DFT results

## gas-phase dissociative electron attachment e⁻ + CF2=CFCH=CH2 → CF2CFCHCH + H⁻, parent molecule: 1,1,2-trifluoro-1,3-butadiene
B2GP-PLYP-D3(BJ)//ωB97X-D3(BJ) results
remark: not checked against measurements
minimum energy thermochemically required for the reaction at 0 K: 4.30 eV

## the gas-phase dissociative electron attachment e⁻ + Si(NMe2)(OMe) → Si(OMe)⁻ + NMe2
PBE0-D3(BJ)//ωB97X-D3(BJ) results
remark: not checked against measurements
minimum energy thermochemically required for the reaction at 0 K: 3.24 eV

## gas-phase DEA reaction MoOCl2 + e⁻ → MoCl2 + O⁻
B2GP-PLYP-D3(BJ)//ωB97X-D3(BJ) results
remark: not checked against measurements
minimum energy thermochemically required for the reaction at 0 K: 5.52 eV

## gas-phase electron-impact reaction e + Si(NSi2H6) → Si + NSi2H6⁺ + 2e with rearrangement of the cation
CCSD(T)//ωB97X-D3(BJ) results
remark: not checked against measurements
minimum energy thermochemically required for the reaction at 0 K: 10.29 eV

## the gas-phase ion-pair formation e⁻ + GaCl2(NMe2) → GaCl(NMe2)⁺ + Cl⁻ + e⁻
ωB97M-V//ωB97X-D3(BJ) results
remark: not checked against measurements
minimum energy thermochemically required for the reaction at 0 K: 7.99 eV

## process e⁻ + CoCl2(C2H4) → CoCl2⁻ + C2H4 (DEA, gas phase)
PBE0-D3(BJ)//ωB97X-D3(BJ) results
remark: not checked against measurements
minimum energy thermochemically required for the reaction at 0 K: -1.82 eV

## the gas-phase dissociative ionization e⁻ + SnClI2 → SnClI + I⁺ + 2 e⁻
r2SCAN-D4//ωB97X-D3(BJ) results
remark: not checked against measurements
minimum energy thermochemically required for the reaction at 0 K: 11.46 eV

## gas-phase ion-pair formation e⁻ + SiHMeCl → SiHCl⁻ + CH3⁺ + e⁻
B2GP-PLYP-D3(BJ)//ωB97X-D3(BJ) results
remark: not checked against measurements
minimum energy thermochemically required for the reaction at 0 K: 11.12 eV

## gas-phase dissociative ionization e⁻ + GeMe(NMe2) → Ge(NMe2) + CH3⁺ + 2 e⁻
CCSD(T)//ωB97X-D3(BJ) results
remark: not checked against measurements
minimum energy thermochemically required for the reaction at 0 K: 12.53 eV

## gas-phase dissociative electron attachment e⁻ + 1-C4H8 → CH2CHCH2CH2⁻ + H, parent molecule: 1-butene
CCSD(T)//ωB97X-D3(BJ) results
remark: not checked against measurements
minimum energy thermochemically required for the reaction at 0 K: 4.16 eV

## gas-phase dissociative electron attachment e⁻ + Hthd → (CH3)3CC(OH)CHCO⁻ (rearranged) + tBu, parent molecule: 2,2,6,6-tetramethyl-3,5-heptanedione (enol)
PBE0-D3(BJ)//ωB97X-D3(BJ) results
remark: not checked against measurements
minimum energy thermochemically required for the reaction at 0 K: 0.65 eV

## gas-phase DEA reaction SiOF + e⁻ → SiF + O⁻
B2GP-PLYP-D3(BJ)//ωB97X-D3(BJ) results
remark: not checked against measurements
minimum energy thermochemically required for the reaction at 0 K: 4.27 eV

## gas-phase ion-pair formation e⁻ + LuMe → Lu⁺ + CH3⁻ + e⁻
PBE0-D3(BJ)//ωB97X-D3(BJ) results
remark: not checked against measurements
minimum energy thermochemically required for the reaction at 0 K: 8.72 eV

## gas-phase dissociative ionization e⁻ + ZnMe(iPr) → Zn(iPr)⁺ + CH3 + 2 e⁻
ωB97M-V//ωB97X-D3(BJ) results
remark: not checked against measurements
minimum energy thermochemically required for the reaction at 0 K: 9.80 eV

## gas-phase dissociative electron attachment e⁻ + In(iPr-fmd)2 → In(iPr-fmd) + iPr-fmd⁻, iPr-fmd: N,N'-diisopropylformamidinato
B2GP-PLYP-D3(BJ)//ωB97X-D3(BJ) results
remark: not checked against measurements
minimum energy thermochemically required for the reaction at 0 K: -0.43 eV

## reaction CdI2(g) + e⁻ → CdI⁺(g) + I⁻(g) + e⁻
PBE0-D3(BJ)//ωB97X-D3(BJ) results
remark: not checked against measurements
minimum energy thermochemically required for the reaction at 0 K: 8.03 eV

## gas-phase dissociative ionization e⁻ + As(SiMe3)Cl2 → AsCl2⁺ + SiMe3 + 2 e⁻
PBE0-D3(BJ)//ωB97X-D3(BJ) results
remark: not checked against measurements
minimum energy thermochemically required for the reaction at 0 K: 11.36 eV

## dissociative electron ionisation of an isolated RhBr(CO) molecule into Rh(CO)⁺, atomic bromine and 2 outgoing electrons
PBE0-D3(BJ)//ωB97X-D3(BJ) results
remark: not checked against measurements
minimum energy thermochemically required for the reaction at 0 K: 10.69 eV

## the gas-phase dissociative electron attachment e⁻ + TiH3(SH) → TiH3⁻ + SH
CCSD(T)//ωB97X-D3(BJ) results
remark: not checked against measurements
minimum energy thermochemically required for the reaction at 0 K: 2.26 eV

## gas-phase dissociative electron attachment e⁻ + Ge(OEt)2 → Ge(OEt)⁻ + OEt
ωB97M-V//ωB97X-D3(BJ) results
remark: not checked against measurements; a structure keeps a stray imaginary mode
minimum energy thermochemically required for the reaction at 0 K: 3.27 eV

## the gas-phase dissociative electron attachment e⁻ + ZrCl(OMe)2 → ZrCl(OMe) + OCH3⁻
PBE0-D3(BJ)//ωB97X-D3(BJ) results
remark: not checked against measurements; a ground state's spin is unsure
minimum energy thermochemically required for the reaction at 0 K: 3.65 eV

## process e⁻ + ReO2(OH) → ReO2⁻ + OH (DEA, gas phase)
CCSD(T)//ωB97X-D3(BJ) results
remark: not checked against measurements; some of this molecule's thresholds have a large triples correction
minimum energy thermochemically required for the reaction at 0 K: 2.75 eV

## gas-phase ion-pair formation e⁻ + Sn(CH2Ph)Cl3 → Sn(CH2Ph)Cl2⁺ + Cl⁻ + e⁻
r2SCAN-D4//ωB97X-D3(BJ) results
remark: not checked against measurements
minimum energy thermochemically required for the reaction at 0 K: 7.47 eV

## dissociative electron ionisation of an isolated SO2Cl molecule into SOCl⁺, atomic oxygen and 2 outgoing electrons
CCSD(T)//ωB97X-D3(BJ) results
remark: not checked against measurements
minimum energy thermochemically required for the reaction at 0 K: 13.05 eV

## dissociative (e,2e) reaction of gas-phase IrOF3 leading to neutral IrF3 and the O⁺ ion
ωB97M-V//ωB97X-D3(BJ) results
remark: not checked against measurements
minimum energy thermochemically required for the reaction at 0 K: 17.48 eV

## gas-phase ion-pair formation e⁻ + Si(OH)(OtBu)3 → Si(OH)(OtBu)2⁺ + OtBu⁻ + e⁻
B2GP-PLYP-D3(BJ)//ωB97X-D3(BJ) results
remark: not checked against measurements
minimum energy thermochemically required for the reaction at 0 K: 9.26 eV

## dissociative electron ionisation of an isolated SiF(OH)3 molecule into Si(OH)3⁺, atomic fluorine and 2 outgoing electrons
PBE0-D3(BJ)//ωB97X-D3(BJ) results
remark: not checked against measurements
minimum energy thermochemically required for the reaction at 0 K: 13.58 eV

## gas-phase dissociative electron attachment e⁻ + GaHMe → GaH⁻ + CH3
PBE0-D3(BJ)//ωB97X-D3(BJ) results
remark: not checked against measurements
minimum energy thermochemically required for the reaction at 0 K: 1.32 eV

## the gas-phase dissociative electron attachment e⁻ + CH2FO → HCHO + F⁻, parent molecule: fluoromethoxy radical
B2GP-PLYP-D3(BJ)//ωB97X-D3(BJ) results
remark: not checked against measurements
minimum energy thermochemically required for the reaction at 0 K: -1.59 eV

## the gas-phase dissociative ionization e⁻ + GeH(OH) → GeH + OH⁺ + 2 e⁻
CCSD(T)//ωB97X-D3(BJ) results
remark: not checked against measurements
minimum energy thermochemically required for the reaction at 0 K: 17.22 eV

## the gas-phase dissociative electron attachment e⁻ + CH3CHFCH3 → iPr + F⁻, parent molecule: 2-fluoropropane
ωB97M-V//ωB97X-D3(BJ) results
remark: not checked against measurements
minimum energy thermochemically required for the reaction at 0 K: 1.58 eV

## the gas-phase dissociative ionization e⁻ + AlCl(OH) → AlCl + OH⁺ + 2 e⁻
ωB97M-V//ωB97X-D3(BJ) results
remark: not checked against measurements
minimum energy thermochemically required for the reaction at 0 K: 16.18 eV